crystal & system & theory & remark & result \\
\hline
ZnEt2 adsorbed on bare rutile GeO2(110) & coverage 0.93 per nm², reacted: split into ZnC2H5 (on O) and C2H5 (on Ge), 1 Zn-C bond opened & RPBE-D3//r2SCAN+rVV10 & not checked against measurements; depends on the slab's thickness; other products may be lower & reactive adsorption energy from the gas (negative if exothermic) -2.51 eV \\
O vacancy near the o-Hf₀.₅Zr₀.₅O₂(100)/a-SiO₂ interface & 1.8 Å from interface 1, on the orthorhombic Hf₀.₅Zr₀.₅O₂ side & TASK & one site in one model; the defect moves or rebonds away from this site; the same calculation in HSE06 missed its lab check & transition level above valence band of orthorhombic Hf0.5Zr0.5O2 (+2/0) 4.54 eV \\